- fluorite-type PtSn2 (Fm-3m), Mg substituting for Sn, 1 in 16: BEEF-vdW (remark: doubtful) substitutional energy -0.9 eV
- Ni3Cu4 (C2/m): DFT-r2SCAN a-axis lattice constant 12.31 Å, lattice parameter b 2.442 Å, lattice parameter c 5.964 Å, ρ 9.090 g/cc, ⟨d$_{NN}$⟩ 2.395 Å, conventional unit cell angle β 118.8 degrees
- Ta2Fe3Co (R-3m), neutral Co-on-Fe antisite, 24-atom cell: DFT-r2SCAN DOS within ~0.4 eV of E$_F$ 1.101 states/eV per atom, DOS spin polarization near E$_F$ 7.27 %, net spin magnetic moment per cell 33.63 μ_B, maximum atom-resolved spin moment 2.524 μ_B
- RuAgO$_3$ (Pmmm, orthorhombic), neutral H interstitial, cell size N$_{atoms}$ = 30: DFT-HSE06 DOS within ~0.4 eV of E$_F$ 0.235 states/eV per atom
- V$_2$Pd (P4/nmm, tetragonal): vdW-DF2 DOS within ~0.4 eV of E$_F$ 0.951 states/eV per atom
- Y2Pd9Te (P4/mmm), Bi substituting for Y, 1 in 4: DFT-PBEsol substitutional energy 2.5 eV
- L12 CoPt$_3$, Cr-for-Co substitution, substituted fraction x = 1/8: DFT-HSE06 substitutional energy 0.2 eV
- Ta3S2 (I4/mmm), W substituting for Ta (10-fold site), 1 in 15: vdW-DF3-opt1 DOS within ~0.4 eV of E$_F$ 0.499 states/eV per atom
- Hf5Ga2C3 (C2/m), P substituting for C (site 2 of 2), 1 in 9: DFT-PBEsol substitutional energy 0.6 eV
- Fe2AgS3 (Cmce), Bi substituting for S (4-fold site), 1 in 12: PBEsol+DMFT largest screened d-shell local moment in the paramagnetic phase 2.960 μ_B, maximum short-time (τ = 0) d-shell moment 3.109 μ_B
- Pb$_5$S$_2$I$_6$ (C2/m, monoclinic), nanosheet, 3-layer-thick film: rVV10 cleavage energy E$_{cl}$ 0.5 J/m²
- CoAuCu$_4$Sn$_6$ (C2/m, monoclinic): DFT-HSE06 computed energy gap 0.0 eV
- MoP2 (Cmc21), Ti substituting for Mo, 1 in 12: DFT-HSE06 DOS within ~0.4 eV of E$_F$ 0.142 states/eV per atom
- Au$_5$Ag$_4$ (I4/mmm, tetragonal): DFT-HSE06 (remark: doubtful: it includes the strain energy of another functional's geometry) enthalpy of formation 0.0 eV atom⁻¹
- IrCo$_2$ (P$\bar{6}$m2, hexagonal): PBEsol+DMFT (remark: not the ground state) largest screened d-shell local moment in the paramagnetic phase 0.846 μ_B, maximum short-time (τ = 0) d-shell moment 1.638 μ_B, QP mass enhancement 2.049
- Hf2ZrC3 (P-1): DFT-HSE06 DOS within ~0.4 eV of E$_F$ 0.102 states/eV per atom
- Sc$_2$TeS (R3m, rhombohedral), neutral S on the Te site, cell size N$_{atoms}$ = 28: DFT-r2SCAN (remark: doubtful: the average over energy may be far from the value at the Fermi level itself, and can even change the other way) DOS within ~0.4 eV of E$_F$ 0.399 states/eV per atom
- RuAlO4 (P21/c), S substituting for O (next to 2 Al and 1 Ru), 1 in 24: MACE-MPA-0 (machine-learned potential) substitutional energy 3.1 eV
- TiTaCo$_2$Al$_4$ (P4mm, tetragonal): DFT-r2SCAN a-axis lattice constant 3.832 Å, lattice parameter c 7.831 Å, ρ 6.564 g/cc, ⟨d$_{NN}$⟩ 2.560 Å, average bond length from Co to its 12 closest atoms 2.588 Å
- V3Al (P4/mmm), (110) surface, 4.3 Å film: PET-OMat-S (machine-learned potential) surface energy σ 2.2 J/m²
- CoNi$_2$Cu$_5$ (R3m, rhombohedral), (11$\bar{2}$0)-oriented surface, 6.2 Å slab: r2SCAN+rVV10 computed energy gap 0.0 eV
- CsRbIn$_2$O$_2$ (Cm, monoclinic), (010)-oriented surface, 5.3 Å slab: DFT-r2SCAN (remark: doubtful: the cells may differ in a second way, such as a distortion that only some of them made, so their differences needn't come from the stated change) conduction band minimum below the vacuum level 2.1 eV
- RuCo$_2$Al, (110) surface slab, approximately 8 Å thick, with Ga on the outermost Al sites: DFT-r2SCAN magnetic moment per atom 1.2 μ_B/atom
- wurtzite boron phosphide (P6$_3$mc, hexagonal), Hg-for-B substitution, substituted fraction x = 1/36: DFT-HSE06 computed largest energy gap near the Fermi level 1.067 eV, computed occupied-unoccupied gap 0.000 eV; vs experimental value: undoped BP (sphalerite): band gap = 2.1 eV (298 K, approximate)
- Hf$_4$GaGeC$_2$ (P$\bar{6}$m2, hexagonal), (11$\bar{2}$0)-oriented surface, 6.5 Å slab: DFT-PBEsol DOS within ~0.2 eV of E$_F$ 0.598 states/eV per atom
- Zr$_6$N$_2$O (Pnnm, orthorhombic), (001)-oriented surface, 14.6 Å slab: DFT-HSE06 (remark: doubtful: it includes the strain energy of another functional's geometry) surface energy σ 2.2 J/m²
- FeCoSi, (010) surface slab, ca. 7 Å thick: DFT-PBEsol WF 5.0 eV
- chalcopyrite silver gallium sulfide, Nb-for-Ag substitution, substituted fraction x = 1/8: PBEsol+DMFT largest screened d-shell local moment in the paramagnetic phase 0.911 μ_B, maximum short-time (τ = 0) d-shell moment 1.801 μ_B
- Zr$_2$TiN (P6$_3$/mmc, hexagonal): r2SCAN+D3(BJ) V/N 17 Å³ per atom
- ScCoGa3 (Pm-3m), Li substituting for Ga (14-fold site), 1 in 18: DFT-HSE06 substitutional energy -0.2 eV
- YSc2In3N6 (P4/mmm), neutral Y vacancy, 48-atom cell, from the pure elements: DFT-PBEsol (remark: doubtful) E$_{form}$ 9.1 eV
- InSe$_2$, neutral Se on the In site in a sheet, cell size N$_{atoms}$ = 24: DFT-HSE06 (remark: doubtful) WF 6.0 eV